DFT results

Task: estimate the transition-state theory on rev-vdW-DF2//r2SCAN+rVV10 result for (cyclopentadienyl)tris(dimethylamido)zirconium adsorbed on a full inhibitor layer of (dimethylamino)trimethylsilane (bound by SiMe3(NMe2) + H* → SiC3H9* + C2H7N; 2.5 per nm²) on a-HfO2 with a surface OH coverage of 6.7 per nm² (1.19 nm² slab cell, gas phase at 10 Pa) (remark: not checked against measurements; one patch of a glass that a learned potential made; with estimated vibrations).
Answer: lg θeq for molecular adsorption at 250 °C, with no reactions considered -9.5

Task: estimate the transition-state theory on r2SCAN+rVV10 result for bis(ethylbenzene)molybdenum adsorbed on (101)-oriented α-cristobalite SiO2 with single ≡Si–OH groups at a surface concentration of 4.9 nm⁻² (1.63 nm² slab cell, gas phase at 10 Pa) (remark: not checked against measurements).
Answer: lg θeq for molecular adsorption at 250 °C, with no reactions considered -5.3

Q: What does transition-state theory on r2SCAN+rVV10 give for tetrakis(ethylmethylamido)hafnium adsorbed on a full inhibitor layer of butanethiol (bound by BuSH → C4H9S* + ½ H2; 6.1 per nm²), less one molecule per cell, on clean W(110) (1.48 nm² slab cell, gas phase at 10 Pa) (remark: not checked against measurements; the reference layer relaxed to a lower form; with estimated vibrations)?
A: The lg θeq for molecular adsorption at 250 °C, with no reactions considered is -10.6.

Task: estimate the transition-state theory on optB88-vdW//r2SCAN+rVV10 result for bis(ethylcyclopentadienyl)ruthenium adsorbed on a full inhibitor layer of butanethiol (bound by BuSH → C4H9S* + ½ H2; 6.5 per nm²) on clean (110) surface of NiAl (0.92 nm² slab cell, gas phase at 10 Pa) (remark: not checked against measurements; crowded by its periodic images; with estimated vibrations).
Answer: lg θeq for molecular adsorption at 250 °C, with no reactions considered -5.9

Q: What does transition-state theory on rev-vdW-DF2//r2SCAN+rVV10 give for HfCl4 adsorbed on a full inhibitor layer of (dimethylamino)trimethylsilane (bound by SiMe3(NMe2) → SiC5H14N* + ½ H2; 1.9 per nm²) on uncovered cubic TaN(100) in a distorted form (1.54 nm² slab cell, gas phase at 10 Pa) (remark: not checked against measurements; its electronic state is in doubt; the ideal slab's distortion is peculiar to this cell; with estimated vibrations)?
A: The lg θeq for molecular adsorption at 250 °C, with no reactions considered is 0.0.

Task: estimate the transition-state theory on optB88-vdW//r2SCAN+rVV10 result for bis(ethylcyclopentadienyl)ruthenium adsorbed on a full inhibitor layer of 1-octanethiol (bound by OctSH → C8H17S* + ½ H2; 5.6 per nm²) on clean (100) surface of TiN (1.78 nm² slab cell, gas phase at 10 Pa) (remark: not checked against measurements; its electronic state is in doubt; with estimated vibrations).
Answer: lg θeq for molecular adsorption at 250 °C, with no reactions considered -8.8

Task: estimate the transition-state theory on r2SCAN+rVV10 result for H2 adsorbed on a full inhibitor layer of 3-hexyne (bound by hexyne → C6H9* + ½ H2; 3.0 per nm²) on clean Pt(111) (1.67 nm² slab cell, gas phase at 10 Pa) (remark: this method missed its lab check on layers' densities and losses).
Answer: lg θeq for molecular adsorption at 250 °C, with no reactions considered -7.2

Task: estimate the transition-state theory on optB88-vdW//r2SCAN+rVV10 result for Mo(CO)6 adsorbed on a full inhibitor layer of iodoethane (bound by EtI → C2H5* + I*; 2.6 per nm²), less one molecule per cell, on clean Mo(110) (1.54 nm² slab cell, gas phase at 10 Pa) (remark: not checked against measurements; it binds more strongly between the inhibitors; with estimated vibrations).
Answer: lg θeq for molecular adsorption at 250 °C, with no reactions considered -8.5

Task: estimate the transition-state theory on rev-vdW-DF2//r2SCAN+rVV10 result for (ethylcyclopentadienyl)(pyrrolyl)ruthenium adsorbed on a full inhibitor layer of aniline (bound by aniline → C6H6N* + ½ H2; 5.4 per nm²), less one molecule per cell, on bare Cu(111) (1.48 nm² cell, gas at 10 Pa) (remark: not checked against measurements; with estimated vibrations).
Answer: lg θeq for molecular adsorption at 250 °C, with no reactions considered -9.8

Task: estimate the transition-state theory on ωB97M-V//r2SCAN+rVV10 result for H2 adsorbed on amorphous Si3N4 with 4.3 NH2 and 4.3 NH per nm², carrying the product of RuCpEt(CO)2 → RuC9H10O2* (with new covalent bonds) (1.16 nm² slab cell, gas phase at 10 Pa) (remark: not checked against measurements; one patch of a glass that a learned potential made; the reference surface relaxed to a lower form; the slab has a lower form).
Answer: lg θeq for molecular adsorption at 250 °C, with no reactions considered -7.6

Q: What does transition-state theory on optB88-vdW//r2SCAN+rVV10 give for tricarbonyl(2,3-dimethylbutadiene)ruthenium adsorbed on NiSi(010) (bare, space group Pnma, shortest axis b) (1.13 nm² slab cell, gas phase at 10 Pa) (remark: not checked against measurements; a lower, reacted state exists; includes a rearrangement of the surface; the slab has a lower form)?
A: The lg θeq for molecular adsorption at 250 °C, with no reactions considered is -0.4.

Q: What does transition-state theory on rev-vdW-DF2//r2SCAN+rVV10 give for MoCl5 adsorbed on a full inhibitor layer of butylphosphonic acid (bound by BuPO3H2 → PC4H10O3* + ½ H2; 5.4 per nm²) on clean Co(0001) (1.47 nm² slab cell, gas phase at 10 Pa) (remark: not checked against measurements; the adsorbed precursor is ionized, so this holds only at about one per cell; with estimated vibrations)?
A: The lg θeq for molecular adsorption at 400 °C, with no reactions considered is -7.8.

Task: estimate the transition-state theory on rev-vdW-DF2//r2SCAN+rVV10 result for MoCl5 adsorbed on a full inhibitor layer of trimethoxy(propyl)silane (bound by Si(nPr)(OMe)3 + H* → SiC5H13O2* + CH4O; 1.6 per nm²), less one molecule per cell, on a-Ta2O5 with a surface OH coverage of 4.7 per nm² (1.27 nm² slab cell, gas phase at 10 Pa) (remark: not checked against measurements; one patch of a glass that a learned potential made; the slab has a lower form; with estimated vibrations).
Answer: lg θeq for molecular adsorption at 400 °C, with no reactions considered -4.5

Q: What does transition-state theory on HSE06-D3(BJ)//r2SCAN+rVV10 give for HfCl4 adsorbed on a full inhibitor layer of pyridine (bound by pyridine → C5H4N* + H*; 2.0 per nm²), less one molecule per cell, on amorphous MoO3 slab with a surface OH density of 4.1 per nm², modeling the native oxide on molybdenum (1.46 nm² slab cell, gas phase at 10 Pa) (remark: not checked against measurements; a better pose may have been missed; one patch of a glass that a learned potential made; with estimated vibrations)?
A: The lg θeq for molecular adsorption at 250 °C, with no reactions considered is 0.0.

Q: What does transition-state theory on rev-vdW-DF2//r2SCAN+rVV10 give for MoCl5 adsorbed on a full inhibitor layer of (dimethylamino)trimethylsilane (bound by SiMe3(NMe2) + H* → SiC3H9* + C2H7N; 3.4 per nm²), less one molecule per cell, on OH/H-terminated Si(100)-(2×1) (one of each per dimer, all OH on the same side of the dimer row) (1.18 nm² slab cell, gas phase at 10 Pa) (remark: not checked against measurements; an electron may have moved between the precursor and the surface; with estimated vibrations)?
A: The lg θeq for molecular adsorption at 400 °C, with no reactions considered is -5.6.

Task: estimate the transition-state theory on r2SCAN+rVV10 result for HfCl4 adsorbed on a full inhibitor layer of aniline (bound by aniline → C6H6N* + H*; 2.7 per nm²) on bare amorphous Al2O3 (1.11 nm² cell, gas at 10 Pa) (remark: not checked against measurements; one patch of a glass that a learned potential made; with estimated vibrations).
Answer: lg θeq for molecular adsorption at 250 °C, with no reactions considered -3.2